| Formula | Space group | Functional | Result |
|---|---|---|---|
| monoclinic Sr3MgAu3 | C2/m | r2SCAN | resistivity times mean free path along worst axis 37.1 ×10⁻¹⁶ Ω m² |
| orthorhombic Sr2Al6O11 | Pnnm | r2SCAN | shear modulus 70.8 GPa; Young's modulus 178 GPa; Poisson ratio 0.26; density 3.79 g/cm³; hydrostatic bulk modulus 121 GPa; universal anisotropy index 0.31 |
| hexagonal SrMgAl4 | P6/mmm | r2SCAN | plasma frequency 6.39 eV; rms Fermi velocity 8.60 ×10⁵ m/s; resistivity times mean free path 11.2 ×10⁻¹⁶ Ω m²; lowest plasma frequency 4.39 eV; highest plasma frequency 7.19 eV; resistivity times mean free path along best axis 9.29 ×10⁻¹⁶ Ω m² |
| Hf3AlN | Cmcm | r2SCAN | electrons per atom (filled shells, Hf 5d) 2.9; band centre from the Fermi level (filled shells, Hf 5d) -2.31 eV; electrons per atom (filled shells, Al 3p) 2.4; band centre from the Fermi level (filled shells, Al 3p) -2.43 eV; electrons per atom (filled shells, N 2p) 4.1; band centre from the Fermi level (filled shells, N 2p) -5.32 eV |
| orthorhombic AgCuGe2Te4 | Fmm2 | r2SCAN+rVV10 | plasma frequency 2.92 eV; rms Fermi velocity 6.54 ×10⁵ m/s; resistivity times mean free path 45.1 ×10⁻¹⁶ Ω m²; lowest plasma frequency 1.11 eV; highest plasma frequency 4.75 eV; resistivity times mean free path along best axis 19.7 ×10⁻¹⁶ Ω m² |
| orthorhombic Rb2AsH | Cmcm | r2SCAN+rVV10 | mean Bader charge (Rb) 0.74 e; mean Bader charge (As) -1.09 e; mean Bader charge (H) -0.40 e |
| orthorhombic Zr3PN6 | Cmc21 | r2SCAN | bulk modulus 208 GPa |
| Na3PdO4 | P2/c | r2SCAN | energy of formation -1.17 eV/atom |
| Gd4Ni2Zn3 | P2/m | r2SCAN | states at the Fermi level 0.58 per eV per atom |
| tetragonal Rb5AuO2Se | P4/mmm | r2SCAN+rVV10 shifted to the HSE06 gap | calculated onset above band gap 0.55 eV; onset of direct absorption at 10 per μm 3.74 eV; direct absorption at 589 nm 0.00 per μm; efficiency of an ideal solar cell 0.5 μm thick by direct absorption 3.6 % |
| MnSbPoO6 | Cc | r2SCAN+U | mean Bader charge (Mn) 1.86 e; mean Bader charge (Sb) 3.06 e; mean Bader charge (Po) 2.54 e; mean Bader charge (O) -1.24 e |
| CsBiCdI6 | P312 | r2SCAN+rVV10 | quadrupole coupling size (Bi) 8.69 MHz; highest NQR line (Bi) 1.45 MHz; field gradient Vzz (Cd) -0.52 ×10²¹ V/m²; field gradient's asymmetry (Cd) 0.00; field gradient Vzz (I) -31.9 ×10²¹ V/m²; field gradient's asymmetry (I) 0.74 |